Within DFT-LDA, an ultrathin sheet of AsSe2 (C2/m) (3-layer stack) is found to have an IP of 4.95 eV. Within HSE06 hybrid DFT, V8W5 (R-3m) is found to have a N(E) within ~0.4 eV of E_F of 0.499 states/eV per atom. YBiMo2N6 (C2/c) was studied in DFT-LDA (remark: doubtful: it includes the strain energy of another functional's geometry), where its formation energy from the elements equals -0.90 eV atom⁻¹. A phosphorus-for-oxygen substitution (P_O) (next to 1 Mg and 3 Nb) in Mg3Nb6O11 (P-3m1) (1 of 22 replaced) was studied in r2SCAN+D3(BJ)-ATM, where its substitution energy E_sub equals 5.67 eV. Be substituting for Cu in stannite Cu2CdSnSe4 (I-42m) (1 in 10) was studied in HSE06 hybrid DFT, where its theoretical largest energy gap near the Fermi level equals 0.635 eV and its theoretical energy gap between occupied and unoccupied states equals 0.000 eV. Experimentally, undoped Cu2CdSnSe4 (I-42m) has a band gap of 0.9 eV. A neutral tin vacancy (V_Sn) (next to 2 Se and 1 Te) in Sn3Ge5Se5Te3 (Pm) (cell size N_atoms = 32) was studied in HSEsol, where its theoretical largest energy gap near the Fermi level equals 0.484 eV and its theoretical energy gap between occupied and unoccupied states equals 0.000 eV. Within DFT (PBEsol), FeCo4Ge (C2/m) is found to have a lowest zone-centre optic mode frequency (negative when imaginary) of 154.2 cm⁻¹. barium hafnium sulfide (Cmcm) was studied in DFT-LDA, where its theoretical largest energy gap near the Fermi level equals 0.346 eV and its theoretical energy gap between occupied and unoccupied states equals 0.346 eV.